Y2C, (10-11) film, about 9 Å thick by r2SCAN meta-GGA → WF 2.9 eV
tetragonal Ga2Zn3Ge3N8 (P-4), V_Ga^0 center (site 2 of 2), 32-atom cell by DFT-LDA (remark: doubtful: the moment doesn't fit the electron count, so bands are partly filled on this k-mesh) → total spin moment m_s of the cell 1.624 μB, largest local spin magnetic moment μ_spin 0.371 μB
rhombohedral Hf3S3Se2Te (R3), two-dimensional structure, 1 layer by HSE06+D3 → EA 4.7 eV
hexagonal FePt2 intermetallic (P63/mmc) by HSE06 hybrid DFT → net spin moment 1.4 Bohr magnetons per atom
tetragonal TiIrAl2 intermetallic (I-4m2), (100) surface plane, 9.7 Å film by DFT (PBEsol) → WF 4.4 eV
cubic nickel copper selenide Ni4CuSe8 (F-43m), (001) surface plane, 14.8 Å film by DFT-LDA (remark: doubtful: it includes the strain energy of another functional's geometry) → surface energy σ 0.6 J m-2
InGaAl2Se6 (Cm) by SCAN (remark: doubtful: it includes the strain energy of another functional's geometry) → ΔE_mix vs. Cmc21 InAlSe3 and Cmc21 GaAlSe3 4.950 meV per atom
KAsS3 (P1), Se substituting for S (2-fold site), 1 in 18 by HSE06 hybrid DFT → unit-cell edge length a 4.635 angstrom, cell parameter along the b axis 7.935 angstrom, cell length c 7.814 angstrom, average nearest-neighbor distance at the doped site 2.184 angstrom, lattice volume change on a per-atom basis 0.766 %
FeCoPt2 (Cm) by vdW-DF-cx → DOS within ~0.2 eV of E_F 0.913 states/eV per atom, Fermi velocity averaged over the Fermi surface 3.181 10⁵ m/s, spin polarization near the Fermi level -56.63 %, largest local spin magnetic moment μ_spin 2.850 μB
tetragonal Mn3FeAl4 intermetallic (P4/mmm) by PBEsol+DMFT → max. long-lived d moment (PM state) 2.097 μB, largest instantaneous d-shell moment m_inst 2.648 μB
BaIn2Sb (P4mm), neutral In vacancy, 32-atom cell by r2SCAN meta-GGA → DOS within ~0.4 eV of E_F 0.249 states/eV per atom
GaAlNAs (P2221), (110) surface, 7.1 Å film by HSEsol (remark: doubtful: this k-mesh is coarse for a metal) → VBM depth below vacuum 5.4 eV